HSE run on monoclinic ZrO₂ (No. 14), V(O)–F(O) center, charge 0, spin 1/2, on the O site with 4 Zr at a mean 2.21 Å and the O site with 3 Zr at a mean 2.09 Å, about C1 symmetry, nucleus: Zr with 5 O at 2.11 to 2.23 Å and 1 F at 2.23 Å, with the most spin (remark: hardly checked against measurements for such a metal; the orbital term is left out, and may be large; the isotropic part lacks core polarization) finished: ⁹¹Zr dipolar hyperfine term T (A∥ = a_iso + 2T) = -11.4 MHz